Calculated properties

We ran r²SCAN+rVV10 on a (010)-oriented surface of Pb$_{7}$ZnTi$_{12}$O$_{32}$ (lead zinc titanium oxide) in Cm and found that its surface formation energy is 1.26 J/m².

When a (001)-oriented surface of ThAl$_{12}$ intermetallic in I4/mmm is calculated with r2SCAN, the surface formation energy is 1.02 J/m².

When a (11$\bar{2}$1)-oriented surface of TbMgGa intermetallic in P$\bar{6}$2m is calculated with r²SCAN+rVV10, the surface formation energy is 1.35 J/m².

We ran r2SCAN on the (10-14) surface of Y2MgO in R-3m and found that its surface formation energy is 0.86 J/m².

We ran r2SCAN on a (010)-oriented surface of MgCuZn intermetallic in Imma and found that its surface formation energy is 1.44 J/m².

When a (10$\bar{1}$1)-oriented surface of ZrTi$_{3}$In$_{2}$N$_{2}$ (zirconium titanium indium nitride) in P3m1 is calculated with r2SCAN, the surface formation energy is 1.64 J/m².

We ran r²SCAN+rVV10 on a (331)-oriented surface of Mg$_{3}$ZnTe$_{4}$ (magnesium zinc telluride) in P$\bar{4}$3m and found that its surface formation energy is 0.55 J/m².

When Ga$_{2}$GeSe (101) in P$\bar{4}$m2 is calculated with r²SCAN+rVV10 (remark: may be polar), the surface formation energy is 0.92 J/m².

We ran r²SCAN+rVV10 on a (01$\bar{1}$8)-oriented surface of La$_{4}$N$_{3}$ (lanthanum nitride) in R$\bar{3}$m and found that its surface formation energy is 0.85 J/m².

We ran r²SCAN+U+rVV10 on CoAs$_{2}$O$_{6}$ (10$\bar{1}$2) in P$\bar{3}$1m and found that its surface formation energy is 1.10 J/m².

We ran r2SCAN on a (100)-oriented surface of La$_{3}$Ni$_{3}$Si$_{7}$ (lanthanum nickel silicide) in Amm2 (no spin) and found that its surface formation energy is 1.36 J/m².

We ran r2SCAN on a (111)-oriented surface of TiWTc$_{2}$ intermetallic in Fm$\bar{3}$m and found that its surface formation energy is 3.38 J/m².